compound  space group  method  long-wavelength index of refraction  electronic dielectric constant  index of refraction at 589 nm  optical birefringence (λ → ∞)  birefringence value (Δn) at λ = 589 nm  direct absorption onset at α = 1 μm⁻¹ [eV]
CsRbPdBr4  Pmmm  r²SCAN+rVV10 shifted to the HSE06 gap  1.78  3.17  1.84  0.229  0.285  3.56
C6H5AsN2S2  P-1  r²SCAN+rVV10 shifted to the HSE06 gap  2.06  4.22  2.26  0.274  0.523  2.28